Simulation summary

According to DD-r2SCANH, CS14 in R-3m (at 3 GPa) has a calculated minimum direct band gap of 3.710 eV.
At the GLLB-SC level, BeCN2 in I-42d (+1.5% biaxial strain in the (001) plane) (remark: doubtful: the differences between the cells may be largely numerical noise or rounding) shows an effective mass of electrons of 0.95 m_0.
According to DFT-PBEsol, GeSi5C6 in P-4m2 has a calculated minimum direct band gap of 1.260 eV.
At the WC level, FeIr7 in Fm-3m (remark: not the ground state) shows a density of states within about 0.2 eV of the Fermi energy of 1.091 states/eV per atom, a spin polarisation of the electronic states near the Fermi level of 25.60 % and a largest on-site spin moment of 2.681 Bohr magnetons.
At the SevenNet-l3i5 (machine-learned potential) level, Rb3SbBr6 in Fm-3m (at 3 GPa) shows a mean atomic volume of 38.1 A^3/atom.
According to DFT (LDA), VMo2PtSe8 in P2/m has a magnetic moment of 0.10 Bohr magnetons per atom.
At the PET-OMat-S (machine-learned potential) level, MnCo3Ga4 in P4/mmm shows a ΔEf of -0.23 eV atom⁻¹.
At the DFT-HSE06 level, K4F3Br in Pmmm shows a calculated minimum direct band gap of 5.831 eV.
At the PET-MAD-S 1.6+D3(BJ) (machine-learned potential) level, C4H10N4S2 in P-1 (at 4 GPa) shows a mean atomic volume of 8.2 A^3/atom.
At the DFT-PBEsol level, Ga13P2 in R-3m shows a ΔEf of 0.07 eV atom⁻¹.
According to DFT-HSE06, In8AlGaP6As4 in C2 has a calculated bandgap energy of 1.13 eV.
At the DFT-r2SCAN level, AgInSn in C2/m (+2% uniaxial strain along [001], other dimensions held) shows a mean nearest-neighbour distance of 2.847 Å, a d_min(Ag–first shell) of 2.811 Å and a distance from silver to the furthest atom in its first coordination sphere of 2.961 Å.